{"compound": "the reaction MoO(NH)(OH)* → MoO(NH)* + OH* on Mo/N-terminated β-Mo2N(001)", "method": "optB88-vdW//rev-vdW-DF2", "remark": "this method puts whole depositions too far uphill", "reaction energy E_rxn, non-interacting separate adsorbates [eV]": -0.02}
{"compound": "NbSe3", "space_group": "P21/m", "system": "r2SCAN structure, axes b < a < c", "method": "r2SCAN with spin–orbit coupling + Boltzmann transport with a constant mean free path", "remark": "the same calculation in r2SCAN missed its lab check; without dispersion, so weakly bound layers or chains may lie too far apart; so anisotropic that a polycrystal's value can lie far from the mean; numerically unsure, as it hardly conducts in one direction", "effective carrier density derived from the magnitude of the averaged Hall coefficient at 295 K [×10²² cm⁻³]": 0.0956}
{"compound": "α-Al2O3", "space_group": "R-3c, #167", "system": "C_Al–O_i complex, charge +2, C1 symmetry, atom: the defect's O, with 1 O and 1 C as neighbours", "method": "DFT-r2SCAN", "on-site IFC along the stiffest principal axis (rest of the lattice fixed) [eV/Å²]": 38.4, "on-site force constant along the intermediate principal axis (all other atoms fixed) [eV/Å²]": 28.8, "on-site force constant along the softest direction (all other atoms fixed) [eV/Å²]": 7.71}
{"compound": "Ga2O3 in the amorphous state", "system": "Ga atom (bonded to 4 O; 3.60 Å from the defect) at an O vacancy holding one H (charge -1; as H on metal; the missing O was bonded to 3 Ga; nearest metals Ga at 1.7 Å, Ga at 1.9 Å, Ga at 2.2 Å, Ga at 2.7 Å and Ga at 3.2 Å)", "method": "LAK on r2SCAN geometries", "remark": "such values missed their lab check; a learned potential made the glass; metals trap two of the electrons, and in HSE06 such forms are almost never as stable as charge +1", "⁷¹Ga NMR quadrupolar coupling parameter C_Q [MHz]": 4.1}
{"compound": "LaPd2Si2", "space_group": "I4/mmm", "method": "r2SCAN with spin–orbit coupling", "remark": "not checked against measurements", "ballistic conductance per unit area across the (001) plane [×10¹⁵ S/m²]": 0.726, "ballistic conductance per unit area across the (100) plane [×10¹⁵ S/m²]": 0.519, "ballistic conductance per unit area across the (110) plane [×10¹⁵ S/m²]": 0.511, "ballistic conductance per unit area across the (101) plane [×10¹⁵ S/m²]": 0.579, "ballistic conductance per unit area across the (111) plane [×10¹⁵ S/m²]": 0.542, "orientation-averaged ballistic conductance per unit area [×10¹⁵ S/m²]": 0.609}
{"compound": "Hf2Si2O5N2 in the amorphous state", "system": "reaction Hf-O + H2O → Hf-OH + H-O of one molecule with one Hf-O bond, at one 2.11 Å bond picked as typical, with the attacked Hf bonded to 4 O and 2 N, and the leaving O to 1 Si and 2 Hf at angles of 97° and 100° to the bond", "method": "transition-state theory on r2SCAN+rVV10", "remark": "not checked against measurements; a learned potential made the glass; other bonds change too; the search is unsure in glasses with a metal; includes the molecule's move from another atom, where it may react more easily; rough, as the saddle's unstable mode wasn't resolved; the attacked bond doesn't fully break; a higher saddle may lie on the way; no tunnelling or back reaction", "intrinsic rate constant at 400 °C with the molecule in place at the bond (log10 of the value in s⁻¹)": -0.5, "intrinsic rate constant at 900 °C with the molecule in place at the bond (log10 of the value in s⁻¹)": 5.1}
{"compound": "c-BN", "system": "Hf_B, charge +1, no free-carrier scattering, 1e20 defects/cm³", "method": "PBEsol (partly with r2SCAN force constants) + T-matrix and Boltzmann transport", "remark": "the same calculation in r2SCAN missed its lab check on dopants that give free carriers; the defect's scattering is probably a little low; from a small supercell, whose images affect the defect strongly", "loss of lattice thermal conductivity (LTC) at 300 K [%]": 70, "added lattice thermal resistivity Δ(1/κ_L) at 300 K [m K/kW]": 2.7}
{"compound": "aqueous [Pb(C2H4O7P2)(H2O)]²⁻", "system": "distorted pyramidal, with the ion at the apex, singlet, ligand bound by 3 phosphoryl O, protonated at alcohol O; ligand, in any protonation state: 1-hydroxyethane-1,1-diphosphonate", "method": "B3LYP-D4/C-PCM with no outer waters", "shortest bond length from Pb to the ligand's phosphoryl O [Å]": 2.321, "longest bond length from Pb to the ligand's phosphoryl O [Å]": 2.564, "d(Pb–OH2) [angstrom]": 2.632}
{"compound": "monoclinic ZrO2(-111), hydroxylated (4.5 bridging OH per nm²)", "system": "reaction O-H* + HfCl4 → O-HfCl3* + HCl at a full inhibitor layer of aniline (bound by aniline + OH* → C6H6N* + H2O; 2.3 per nm²), less one molecule per cell,, 1.33 nm² cell, gas at 10 Pa", "method": "transition-state theory on rev-vdW-DF2//r2SCAN+rVV10", "remark": "not checked against measurements; from a constrained structure, not a true saddle; the true top may be higher; with estimated vibrations", "Arrhenius activation energy for reaction from the adsorbed state (250 °C) [eV]": 0.81, "log10 k_fwd (k_fwd in s⁻¹, adsorbed reactant) at 250 °C": 5.3, "log10 of the reactive sticking coefficient at 250 °C": 0.0}
{"compound": "the reaction Ir(acac)* → Ir* + acac* on Si-terminated IrSi(011) (axes b < a < c)", "system": "acac: acetylacetonate", "method": "r2SCAN+rVV10//rev-vdW-DF2", "remark": "this method puts whole depositions too far uphill", "reaction energy E_rxn, non-interacting separate adsorbates [eV]": 0.06}
{"compound": "polar orthorhombic (Pca21) Hf0.5Zr0.5O2 with Sr on 6.25% of the cation sites and compensating vacancies on 3.12% of the O sites", "system": "(111) film at +2% biaxial strain, one quasi-random Hf15Zr15Sr2O62 cell", "method": "DFT-r2SCAN", "remark": "not checked against measurements; the polar phase is strongly distorted; linear only in small fields", "tr(ε^S)/3 (static, relative)": 31.4, "film k value (static, out-of-plane, fixed strain)": 29.8, "ε_aa(0) at fixed strain, a being the long axis": 23.1, "ε_b at fixed strain (static)": 29.5, "polar-axis (c) static dielectric constant, strain-clamped": 41.7}
{"compound": "amorphous In2O3", "system": "O atom (bonded to 4 In; 3.78 Å from the defect) at an O vacancy holding one H (charge -1; as H on metal; the missing O was bonded to 3 In; nearest metals In at 2.1 Å, In at 2.4 Å, In at 2.5 Å, In at 3.2 Å and In at 3.6 Å)", "method": "DFT-r2SCAN", "remark": "such values missed their lab check; a learned potential made the glass; it may ionize in a larger cell; metals trap two of the electrons, and in HSE06 such forms are almost never as stable as charge +1; includes a lasting rearrangement of the glass", "¹⁷O quadrupole coupling C_Q (eQV_zz/h) [MHz]": -1.47, "η_Q": 0.81}
{"compound": "fluorinated monoclinic HfO2(001) surface with 7.6 bridging F atoms per nm²", "system": "surface Hf atom (bonded to 4 O and 2 F, and to Cl of the adsorbate; 1.1 Å below the adsorbate-free surface's top heavy atom) beside intact adsorbed HfCl4, coverage 0.95 per nm²", "method": "PBEsol ΔSCF on r2SCAN+rVV10 geometries", "remark": "its lab check passed, but had no case like this; one of several forms of this termination; the surface is metastable, as it has a lower form; its calibration, in a metal, may not carry over; less sure for a transition metal in a compound", "Hf 4f7/2 core ionization energy (relative to the vacuum level of the surface with no adsorbate, calibrated using one experimental peak) [eV]": 22.57}
{"compound": "V3PN", "space_group": "Cmcm", "system": "r2SCAN structure, axes a < c < b", "method": "PBEsol + Boltzmann transport with a constant mean free path", "remark": "not checked against measurements", "[ρ(B) − ρ(0)]/ρ(0) (orbital, B ⊥ J, mean of three axes, Bλ = 100 T nm) [%]": 2.0, "[ρ(B) − ρ(0)]/ρ(0) (orbital, B ⊥ J, mean of three axes, Bλ = 1000 T nm) [%]": 46, "longitudinal orbital magnetoresistance Δρ/ρ at Bℓ = 100 T nm, averaged over three axes [%]": 0.70, "longitudinal orbital magnetoresistance Δρ/ρ at Bℓ = 1000 T nm, averaged over three axes [%]": 15}
{"compound": "a shorted capacitor of polar (Pca21) Hf0.5Zr0.5O2 (111) between Ru(0001) electrodes", "system": "6 cation planes thick, ordered alloy, hcp Ru strained to fit the film, abrupt single-domain model, polarization counted from cubic fluorite, with W in place of all the outermost cations and 1 O added for each outermost cation at its top interface, at the bottom electrode", "method": "spin-polarized r2SCAN+rVV10 on geometries relaxed without spin", "remark": "the same calculation in r2SCAN+rVV10 missed its lab check; includes any change in the interface's bonding", "ferroelectric modulation of the electron barrier height (polarisation away from minus towards the electrode) [eV]": -0.21}
{"compound": "gaseous Hf(SiCl3)Cl3", "system": "name: trichloro(trichlorosilyl)hafnium", "method": "ωB97M-V//ωB97X-D3(BJ)", "proportion of Hf 5d character in the extra electron's orbital in the optimised anion structure [%]": 65, "proportion of Cl 3p character in the extra electron's orbital in the optimised anion structure [%]": 12, "proportion of Hf 6s character in the extra electron's orbital in the optimised anion structure [%]": 6, "portion of the geometry-optimised anion's extra-electron orbital falling outside the shells occupied in the free atoms [%]": 12, "r.m.s. radius of the attached electron's orbital in the geometry-optimised anion [angstrom]": 1.8}
{"compound": "an adlayer of NiCp on Ni(111)", "system": "1.32 nm² cell", "method": "r2SCAN+rVV10//rev-vdW-DF2", "remark": "not checked against measurements", "ΔE_f per adsorbate at 0.8 nm^-2 vs. Ni(s), CH4(g), H2(g), mean [eV]": 5.81, "ΔE_f per adsorbate at 1.5 nm^-2 vs. Ni(s), CH4(g), H2(g), mean [eV]": 5.72}
{"compound": "otherwise H-terminated Si(111)", "system": "reaction Ga(CH3)3(g) → Ga(CH3)2* + CH3* (dissociative adsorption) at two neighbouring top atoms (bare Si and bare Si), 1.15 nm² cell", "method": "r2SCAN+rVV10", "zero-point energy correction to the adsorption energy before reaction [eV]": 0.03, "ZPE correction to the reaction energy, separated reactants → product [eV]": 0.08}
{"compound": "solid C12H32GeN4 (SMILES CC(C)[NH][Ge]([NH]C(C)C)([NH]C(C)C)[NH]C(C)C)", "system": "molecular crystal, space group C2, 1 formula unit per primitive cell, hypothetical packing copied from the Si analogue", "method": "rev-vdW-DF2", "dens. [g cm⁻³]": 1.245, "lattice parameter along the unique axis [angstrom]": 5.014}
{"compound": "cubic diamond (C)", "system": "Cd_C", "method": "DFT-HSE06", "nearest-neighbour Cd–C distance, charge state -2 [angstrom]": 1.90, "off-center distance of the Cd dopant, charge state -2 [angstrom]": 0.01}
{"compound": "gaseous Mo(CO)4(SMe2)", "system": "name: tetracarbonyl(dimethyl sulfide)molybdenum", "method": "ωB97M-V//ωB97X-D3(BJ)", "cation relaxation energy (E_relaxed − E_neutral geometry) [eV]": -0.33, "energy change on structural relaxation of the anion after vertical electron attachment [eV]": -0.11}
{"compound": "4H-SiC", "space_group": "P63mc", "system": "N on C's site next to P on C's site, 4H polytype, charge 0, on the C site with 4 Si at 1.89 Å and the C site with 4 Si at 1.88 to 1.90 Å", "method": "DFT-r2SCAN", "Bader effective charge of an individual Si atom at a distance of 1.5 Å from the defect center [e]": 1.98, "avg. Bader charge (2 Si sites, 2.4 Å from defect center) [e]": 2.79, "avg. Bader charge (2 Si sites, 2.6 Å from defect center) [e]": 2.67, "avg. Bader charge (2 C sites, 2.7 Å from defect center) [e]": -2.75, "Bader effective charge of an individual C atom at a distance of 2.8 Å from the defect center [e]": -2.76, "Bader effective charge of an individual Si atom at a distance of 3.1 Å from the defect center [e]": 2.51}
{"compound": "N on O's site in amorphous In-Ga-Zn oxide (In:Ga:Zn = 1:1:2)", "system": "mean over 3 sites with 2 In + 2 Zn around the defect's anion, Fermi level at the conduction band minimum, against ½N2 and ½O2", "method": "DFT-HSE06", "remark": "a learned potential made the glass; not checked against measurements, and a related check on crystals missed", "E_form, charge state -1 [eV]": 3.72}
{"compound": "V_O + 2 H near the a-Al2O3/a-InGaZnO4 interface", "system": "1.6 Å into the amorphous InGaZnO4 from interface 2", "method": "DFT-r2SCAN", "remark": "one site in one model; includes a wider rearrangement of the stack; the passivant doesn't stay bonded at the defect; not checked against measurements", "E_B (positive = exothermic binding) from 2 atomic H, same charge +1 on both sides of the reaction [eV]": 3.84}
{"compound": "gas-phase dissociative electron attachment e⁻ + RuCpMe(CO)2 → RuMe(CO)2 + Cp⁻", "method": "r2SCAN-D4//ωB97X-D3(BJ)", "remark": "not checked against measurements", "thermochemical reaction threshold ΔE(0 K) [eV]": 2.37}
{"compound": "bare (100) face of TiN", "system": "reaction BuSH → SBu* + H* (by S-H scission, on the surface's metal atoms; BuSH = butanethiol), 1.16 nm² cell", "method": "RPBE//r2SCAN+rVV10", "remark": "r2SCAN+rVV10 missed its lab check on barriers; a structure isn't fully relaxed", "E_TS − E_IS, with the adsorbed state as initial state (IS) [eV]": 0.84, "apparent activation energy relative to the separated reactants [eV]": 1.02}
{"compound": "a-Ga-Zn-O (cation ratio Ga:Zn = 1:1)", "system": "Zn atom (bonded to 3 O; to 4 O without the defect; 2.65 Å from the defect) at an O vacancy (charge +2; the missing O was bonded to 1 Ga and 3 Zn; nearest metals Ga at 2.5 Å, Zn at 2.6 Å, Zn at 2.7 Å, Zn at 2.8 Å and Ga at 3.6 Å)", "method": "DFT-r2SCAN", "remark": "such values missed their lab check; a learned potential made the glass; includes a lasting rearrangement of the glass", "⁶⁷Zn NQCC (C_Q) [MHz]": 52.0, "η_Q": 0.55}
{"compound": "gaseous AsHI", "system": "name: hydridoiodoarsenic", "method": "ωB97X-D3(BJ)", "harmonic vibrational frequency of mode 1 of 3 (ascending order) [cm^-1]": 273, "harmonic vibrational frequency of mode 2 of 3 (ascending order) [cm^-1]": 735, "harmonic vibrational frequency of mode 3 of 3 (ascending order) [cm^-1]": 2238}
{"compound": "ZrCp(NMe2)3 adsorbed on Ru(0001), with a full layer of H in fcc hollows", "system": "coverage 0.99 per nm², intact", "method": "vdW-DF2", "remark": "not checked against measurements; at best metastable, as a reacted form is lower in r2SCAN+rVV10", "adsorption energy, defined as E(adsorbate/surface) − E(surface) − E(free adsorbate) [eV]": -0.79}
{"compound": "pristine (0001) facet of Co", "system": "ordered monolayer of the phosphonic acid C11H25O3P (R-PO(OH)2 → RPO3H* + ½ H2, R = undecyl), 3.17 molecules per nm², 1 per cell", "method": "BEEF-vdW on rev-vdW-DF2 geometries", "remark": "not checked against measurements; uncertain by about 0.2 μB", "FM slab spin moment difference, coated minus uncoated [μB per molecule]": 0.1}
{"compound": "methylated amorphous SiO2 (a model of SiOCH), with 2.8 Si-CH3 and 1.4 OH per nm²", "system": "reaction HexSH → C6H13S* + H* (by S-H scission, opening one of the surface's Si-O bonds; HexSH = hexanethiol), 1.45 nm² cell", "method": "rev-vdW-DF2//r2SCAN+rVV10", "remark": "not checked against measurements; one patch of a glass that a learned potential made; the slab may have a lower form", "ΔE_r for forming the adsorbed products from the non-interacting reactants [eV]": 0.89}
{"compound": "an O vacancy near the interface of orthorhombic Hf0.5Zr0.5O2(100) on amorphous SiO2", "system": "1.8 Å into the orthorhombic Hf0.5Zr0.5O2 from interface 2, at a site bonded to 1 Hf + 2 Zr", "method": "TASK", "remark": "one site in one model; not converged with the cell's size; the same calculation in HSE06 missed its lab check", "CTL (+2/+1) relative to the o-Hf0.5Zr0.5O2 VBM [eV]": 3.45}